We ran LAK on r2SCAN+rVV10 geometries on the 2H polytype of MoS₂ (P63/mmc) with zirconium replacing 12.5% of the molybdenum (2.3×10²¹ dopant atoms per cm³) (layered crystal in bulk form, neutral dopant superlattice, r2SCAN+rVV10 cell parameters of the undoped host, SOC excluded) (remark: not checked against measurements) and found that its rms hole–defect scattering matrix element of the dopant multiplied by supercell volume Ω, for q = 1.14 Å⁻¹ at 0.90 eV from the valence band maximum is 88 eV Å³.
We ran r2SCAN on r2SCAN+rVV10 geometries on MoS₂ (2H polytype, P63/mmc) containing 3.7×10²⁰ Sb atoms per cm³ on 1% of its S lattice sites (layered crystal in bulk form, neutral dopant superlattice, r2SCAN+rVV10 cell parameters of the undoped host, SOC excluded) (remark: not checked against measurements) and found that its rms hole–defect scattering matrix element of the dopant multiplied by supercell volume Ω, for q = 0.46 Å⁻¹ at 0.31 eV from the valence band maximum is 63 eV Å³.
When InSb (F-43m) with C on 6.25% of the Sb sites (9.0×10²⁰ cm⁻³) (periodic array of neutral dopants, at the undoped r2SCAN+rVV10 lattice, no spin-orbit coupling) is calculated with r²SCAN (remark: not checked against measurements; the doped cell's gap is inverted), the rms hole–defect scattering matrix element of the dopant multiplied by supercell volume Ω, for q = 0.68 Å⁻¹ at 0.27 eV from the valence band maximum is 90 eV Å³.
We ran TASK on r2SCAN geometries on P-doped CdTe (F-43m, 4.5×10²⁰ cm⁻³, 3.12% of Te sites substituted) (periodic doping, neutral charge state, lattice vectors held at pristine r2SCAN+rVV10 values, SOC off) (remark: not checked against measurements) and found that its rms hole–defect scattering matrix element of the dopant multiplied by supercell volume Ω, for q = 0.48 Å⁻¹ at 0.18 eV from the valence band maximum is 53 eV Å³.